DFT (r2SCAN) gives TaW₃Ag (Cm, monoclinic) (uniaxial [001] strain of -2%) an E(ε) − E(0) of 7.794 meV/atom and a uniaxial stress σ (positive in tension) of -7.702 GPa.
DFT (PBEsol) predicts that Ti₄CrAlN₂ (P6̄m2, hexagonal) has a net spin moment of 0.3 Bohr magnetons per atom.
DFT (PBEsol) gives Ga₇AlN₈ (P3m1, trigonal) a volume per atom of 11 Å³/atom.
DFT (LDA) gives a sheet of HfSSe a lattice parameter along the a axis of 3.619 angstrom, a b-axis lattice constant of 6.254 angstrom, a mean distance to the closest neighbouring atom of 2.542 angstrom, a distance between the outermost atomic planes of 3.188 angstrom, a shortest Se–X distance (X in the first shell) of 2.631 angstrom and a longest Se bond length in the first coordination shell of 2.647 angstrom.
revPBE predicts that Co₂FeCd (Fm3̄m, cubic) has a heat of formation of 0.2 eV atom⁻¹.
DFT (LDA) predicts that MgCo₆Ga₆ (P6/mmm, hexagonal) (remark: doubtful: it includes the strain energy of another functional's geometry) has a heat of formation of -0.3 eV atom⁻¹.
PET-OMat-S+D3(BJ) (machine-learned potential) predicts that lithium orthotitanate (Cmcm, orthorhombic) (uniaxial [001] strain of -1%) has a volume per atom of 10 Å³/atom.
r²SCAN+D3(BJ) predicts that InAlO₂ (R3̄m, rhombohedral) has a near-Fermi-level density of states (DOS, window half-width ≈ 0.2 eV) of 0.099 states/eV per atom.